Computed values

TiNbNi2Zn2 (space group P-3m1), +1% uniaxial strain along [1-100] by r2SCAN (remark: without LO-TO splitting) => highest optical phonon frequency at Γ 320 cm⁻¹
rhombohedral InAl₄P₄Sb (space group R3m) by GAM (remark: without LO-TO splitting) => highest optical phonon frequency at Γ 462 cm⁻¹
cubic VRh (space group Pm3̄m) by r2SCAN (remark: without LO-TO splitting) => highest optical phonon frequency at Γ 183 cm⁻¹
tetragonal Cr₂Zn (space group I4/mmm) by PBEsol (remark: not the ground state; doubtful; without LO-TO splitting) => highest optical phonon frequency at Γ 303 cm⁻¹
cubic Zr₃InB (space group Pm3̄m) by PBEsol (remark: without LO-TO splitting) => highest optical phonon frequency at Γ 613 cm⁻¹
Ca4Zn (space group I4/m) by HSE06 (remark: without LO-TO splitting) => highest optical phonon frequency at Γ 176 cm⁻¹
MgY2F8 (space group C2/m), +3% uniaxial strain along [010], other dimensions held by r2SCAN+D3(BJ)-ATM (remark: without LO-TO splitting) => highest optical phonon frequency at Γ 619 cm⁻¹
rhombohedral Cd₂Zn₃Se₂Te₃ (space group R3m) by r2SCAN (remark: without LO-TO splitting) => highest optical phonon frequency at Γ 227 cm⁻¹
trigonal TaCo₂As₂ (space group P3̄m1), at the lattice parameters of TaCo₂P₂ by HSE06 (remark: without LO-TO splitting) => highest optical phonon frequency at Γ 406 cm⁻¹
orthorhombic Hg₂ZnTe₃ (space group Imm2) by PBEsol (remark: without LO-TO splitting) => highest optical phonon frequency at Γ 175 cm⁻¹
Hg3Zn3Se4Te2 (space group Cm), at 1 GPa by Stillinger-Weber (force field) (remark: without LO-TO splitting) => highest optical phonon frequency at Γ 305 cm⁻¹
tetragonal LiCuGa₂Se₄ (space group I4̄2m), uniaxially strained by +1% along [100], zero transverse strain by HSE06 (remark: without LO-TO splitting) => highest optical phonon frequency at Γ 365 cm⁻¹
orthorhombic CdHgTe₂ (space group Pmm2) by Stillinger-Weber (force field) (remark: without LO-TO splitting) => highest optical phonon frequency at Γ 199 cm⁻¹
AuIrTe2 (space group R-3m) by LDA (remark: without LO-TO splitting) => highest optical phonon frequency at Γ 231 cm⁻¹
cubic Ba₄Ag (space group Pm3̄m) by PBEsol (remark: without LO-TO splitting) => highest optical phonon frequency at Γ 113 cm⁻¹
rhombohedral RbScTe₂ (space group R3̄m) by r2SCAN (remark: without LO-TO splitting) => highest optical phonon frequency at Γ 235 cm⁻¹
Pd2AuIn4 (space group C2/m), +4.5% shear strain between [010] and [001] by r2SCAN (remark: doubtful: the k-mesh, or the interpolation on it, may be too coarse; without LO-TO splitting) => highest optical phonon frequency at Γ 169 cm⁻¹
PbCdSn2Se4 (space group P2/m), -0.8% biaxial strain in the (001) plane by LDA (remark: without LO-TO splitting) => highest optical phonon frequency at Γ 155 cm⁻¹
monoclinic Se₂S (space group C2) by rVV10 (remark: doubtful: it relaxed to a cell whose proportions differ from the given one's by over 8%; without LO-TO splitting) => highest optical phonon frequency at Γ 285 cm⁻¹
trigonal Nb₂Ru (space group P3̄m1) by PBEsol (remark: without LO-TO splitting) => highest optical phonon frequency at Γ 249 cm⁻¹
orthorhombic HfSnO₄ (space group Cmmm) by PET-MAD-S 1.6 (machine-learned potential) (remark: without LO-TO splitting) => highest optical phonon frequency at Γ 778 cm⁻¹
tetragonal Ti₂PdSb₃ (space group P4̄m2) by HSE06 (remark: without LO-TO splitting) => highest optical phonon frequency at Γ 226 cm⁻¹
monoclinic tetrafluoroethylene (space group P2₁/c), pressurized to 4 GPa by rVV10 (remark: without LO-TO splitting) => highest optical phonon frequency at Γ 1856 cm⁻¹
NbPtAl2 (space group P4/mmm) by HSE06 (remark: without LO-TO splitting) => highest optical phonon frequency at Γ 344 cm⁻¹